compound, case, functional, remark, result
Σ41 (443)[1-10] symmetric tilt grain boundary in bcc W, -, RPBE, not checked against measurements, separation work 4.36 J/m^2
Σ25 (430)[001] symmetric tilt grain boundary in diamond-cubic Si, -, r2SCAN, not checked against measurements; may depend on the cell's size, separation work 2.69 J/m^2
asymmetric Σ9 (771)/(-5-57) grain boundary with tilt axis [1-10] in face-centered cubic aluminum, -, RPBE, not checked against measurements, separation work 1.26 J/m^2
the (11-22)[1-100] symmetric tilt grain boundary in hcp Ti, -, r2SCAN, not checked against measurements; r2SCAN puts another bulk phase lower; the work of separation may be too high; may depend on the cell's size; the boundary is a wide layer, separation work 4.15 J/m^2
coincidence interface of NiAl(110) with N-terminated wurtzite AlN(000-1), "8:11 heterointerface supercell, azimuthal angle 12.4°, misfit strain of 3.7% and -2.7% accommodated in AlN", RPBE, "the same calculation in r2SCAN missed its lab check; an idealized interface; the partner is strained, as a thick film wouldn't be; a lower structure may exist", "work of separation along the original interface plane, each face keeping its interfacial atoms 3.23 J/m^2"
the Σ59 (7-13)[11-2] symmetric tilt grain boundary in fluorite NiSi2, -, PBEsol, not checked against measurements, separation work 2.06 J/m^2
(10-11)/(10-11) symmetric tilt interface with common [1-210] axis between two grains of hcp Zr, -, r2SCAN, not checked against measurements; r2SCAN puts another bulk phase lower, separation work 3.30 J/m^2
twin boundary on (201) in MnP-type NiSi, -, r2SCAN, not checked against measurements, separation work 3.76 J/m^2
the (32-51) twin boundary in hcp Hf, -, r2SCAN, not checked against measurements, separation work 3.19 J/m^2
Σ83 (735)[11-2] symmetric tilt grain boundary in bcc Mo, -, RPBE, not checked against measurements; the work of separation may be too high; may not be converged, separation work 3.82 J/m^2
Si-terminated fluorite CoSi2(111) homojunction at an interfacial Cl coverage of 11.4 atoms nm⁻², "written from bottom to top, close-packed rows parallel, upper lead a twin of the lower", RPBE, the same calculation in r2SCAN missed its lab check; an idealized interface; a small or negative work is unsure, "W_sep,min -0.14 J/m^2"
the Σ29 (730)[001] symmetric tilt grain boundary in fcc Cu, -, r2SCAN, not checked against measurements, separation work 2.79 J/m^2
bcc Mo(110) / 7.5 F atoms per nm² / CsCl-type NiAl(110) junction, "stack order bottom → top, 9:6 coincidence-lattice match, strained by at most 2.5%, twist angle 16° between consecutive crystals' close-packed rows", RPBE, the same calculation in r2SCAN missed its lab check; an idealized interface; the parted faces rebuild; a lower structure may exist, "W_sep,min 1.03 J/m^2"
Σ7 (321) twin boundary in B20 CoSi, -, r2SCAN, not checked against measurements; r2SCAN probably overstates its magnetism, separation work 3.19 J/m^2
the Σ3 (771)/(113)[1-10] asymmetric tilt grain boundary in diamond-cubic Ge, -, PBEsol, not checked against measurements; a lower structure may exist; may not be converged, separation work 1.91 J/m^2
Σ5 (310)[001] symmetric tilt grain boundary in CsCl-type NiAl, -, PBEsol, not checked against measurements, separation work 3.66 J/m^2